We ran PBEsol on a sheet of TaSe2 (-1.5% uniaxial strain along a shortest lattice vector) and found that its computed energy gap is 0.00 eV.

We ran HSE06@PBE on hafnium germanate (I4₁/a, No. 88) (uniaxial strain ε = +2.25% along [110]) and found that its computed energy gap is 5.78 eV.

When TaNbCN (P4/mmm, No. 123) (-1.2% (100) biaxial strain) is calculated with r2SCAN, the computed energy gap is 0.00 eV.

When ZrGe₂Si₃N₈ (C2, No. 5) is calculated with PBEsol, the computed energy gap is 1.84 eV.